Computed values

Q: What does LDA + Kubo-Greenwood on PBEsol geometries give for randomly placed interstitial B atoms in Co in P63/mmc (3.1 per 100 lattice sites, begun with parallel moments, atoms at rest, averaged over directions, two spin channels in parallel) (remark: not checked against measurements; the extrapolation to zero broadening is over 20% unsure; spin mixing could raise it; functionals differ widely on it)?
A: The residual electrical resistivity is 8.8 uOhm cm and the concentration-normalised residual resistivity of the defects is 2.8 μΩ cm per % of sites.

Task: estimate the RPBE//rev-vdW-DF2 result for SiF2 adsorbed on Mo/Si-terminated tetragonal MoSi2(110) (remark: the same calculation in rev-vdW-DF2 missed its lab check on binding energies).
Answer: adsorption free energy in the harmonic approximation at 200 °C and 10 Pa -0.44 eV, adsorption free energy in the harmonic approximation at 300 °C and 10 Pa -0.19 eV and adsorption free energy in the harmonic approximation at 400 °C and 10 Pa 0.05 eV

Q: What does r2SCAN meta-GGA give for Sc-doped InSb (F-43m, 4.5×10²⁰ cm⁻³, 3.12% of In sites substituted) (periodic array of neutral dopants, at the undoped r2SCAN+rVV10 lattice, no spin-orbit coupling) (remark: not checked against measurements)?
A: The number of free carriers each dopant contributes to the host bands is 0.00.

Q: What does r2SCAN meta-GGA give for interstitially incorporated Pd in amorphous Ta50C25N25 (relaxed from the largest voids, mean over sites) (remark: a learned potential made the glass)?
A: The Bader charge of Pd at rest is -0.49 e, the Bader atomic volume of Pd in the relaxed resting position is 16.3 Å3, the magnetic moment on Pd at its relaxed site is 0 μ_B and the nearest-neighbour distance from Pd at its equilibrium position is 2.19 Å.

Q: What does GGA-PBEsol give for the band of the antisymmetric Hf-O stretch of OH bonded to two Hf (mixed with the symmetric Hf-O stretch of OH bonded to two Hf; bend of OH bonded to two Hf; 4 modes per cell) on hydroxylated (001) surface of monoclinic HfO2 with 7.6 bridging OH groups per nm² (1.1 nm² cell) (remark: such values missed their lab check in r2SCAN+rVV10; less sure, as it couples to atoms that were held)?
A: The ω_harm (intensity-weighted mean) is 505 cm-1.

Q: What does r2SCAN meta-GGA give for the N_O-Ta_Hf associate in ordered Hf0.5Zr0.5O2 in #7 (polar orthorhombic phase, Hf and Zr in alternate (001) planes, charge -2, at a 4-fold site of O, C1 symmetry, atom: the defect's N, with 1 Ta, 2 Zr, 1 Hf and 4 O as neighbours)?
A: The largest eigenvalue of the on-site force-constant matrix (all other atoms held fixed) is 24.8 eV/Å², the on-site force constant along the intermediate principal axis (all other atoms fixed) is 16.5 eV/Å² and the smallest eigenvalue of the on-site force-constant matrix with all other atoms held fixed is 14.5 eV/Å².

Task: estimate the DFT-LDA result for ZrO2 + 6.25 at.% In (cation basis), orthorhombic Pbca, antipolar, with 1.56% of O sites empty to balance the dopant charge (clamped to the polar phase's (001) plane at +2% biaxial strain, in its own lowest orientation, one quasi-random Zr30In2O63 cell) (remark: not checked against measurements).
Answer: total energy difference with respect to the Pca2_1 ferroelectric film -21.5 meV per formula unit

Task: estimate the ωB97M-V/C-PCM//B3LYP-D4 result for bond-breaking attack by aqueous HF, with H3O⁺ present, on the Sn–O bond of the Sn-silicate model cluster SnF3–OSi(OH)3 (3 further explicit waters, etchant at 1 mol/L, its parts already together, a path on which the metal first binds the new group) (remark: this method missed its lab check; the metal has fewer neighbors than in many solids, so may react far more easily than its film; the metal may hold too few waters; ωB97M-V's barriers on metals are below measured ones; forms with a further bridge, which can be much lower, were left out).
Answer: activation free energy at 25 °C (largest rise from the reactants or any earlier minimum) 30.0 kJ mol⁻¹ and lg(k/s⁻¹) per bond from Eyring theory at 25 °C and c(preassociated etchant) = 1 mol/L 7.5